[DFT (r2SCAN)] YNiAl(10-10) surface (P-62m, no. 189), t_film = 18.1 Å: electron work function = 3.00 eV
[PBE+D3(BJ)] hexagonal GaTe (P6_3/mmc, no. 194), sheet, thickness of 3 layers: valence band maximum below the vacuum level = 4.70 eV; vs expt.: GaTe (C2/m): ionisation energy = 4.95 eV
[DFT (PBE)] inverse spinel MgGa2O4 (Imma), Sn substituting for Ga (4-fold site), 1 in 16: substitution energy = 2.17 eV
[PBE0] Al4P2AsSb (R3m, no. 160): computed max. energy gap near EF = 1.656 eV, computed energy separation between the highest filled and lowest empty states = 1.656 eV
[MACE-MPA-0 (machine-learned potential)] AlIn3Sb2As2 (Cmm2, no. 35): bulk elastic modulus = 48 GPa
[DFT (PBEsol)] hexagonal diamond (C), (10-10) face, 6.5 Å thick hydrogen-passivated film: conduction band minimum below the vacuum level = 0.90 eV
[RPBE+U] TiInO3 (R3c): density of electronic states g(E) within roughly 0.4 eV on either side of the Fermi level = 0.352 states/eV per atom
[DFT (PBEsol)] Sr2AlTaO6 (P4/mcc, no. 124): mean atomic volume = 11.9 Å³ per atom
[DFT (LDA)] Cd3SeTe2 (Imm2), (010) surface, 20.2 Å film: valence band maximum below the vacuum level = 5.43 eV
[DFT (PBE)] antifluorite Mg2Sn(1 1 1) surface, t_film = 15.7 Å: valence band maximum below the vacuum level = 3.35 eV
[DFT (PBE)] CsLiSO4 (P63), Ba substituting for Cs, 1 in 4: net spin magnetization integrated over the cell = 1 μ_B, maximum local spin moment = 0.083 μ_B
[DFT (PBE)] In2GaP3 (Cmc2_1, no. 36): mean atomic volume = 24.4 Å³ per atom
[AM05] ZrHfGeSiO8 (Pmmm, no. 47): electron effective mass m* = 0.31 m_0
[WC] AuCd3 (Pm-3m, no. 221): density of electronic states g(E) within roughly 0.4 eV on either side of the Fermi level = 0.246 states/eV per atom
[vdW-DF-C09] ilmenite-type MnSnO3 (R-3, no. 148), O_i^× center, 40-site supercell (remark: doubtful: the k-mesh, or the interpolation on it, may be too coarse): net spin magnetization integrated over the cell = 0.074 μ_B
[DFT (PBEsol)] Fe3Co4Ni5 (Pm, no. 6): density of electronic states g(E) within roughly 0.4 eV on either side of the Fermi level = 0.892 states/eV per atom, spin polarisation in the vicinity of the Fermi level = -43.23 %, maximum local spin moment = 2.667 μ_B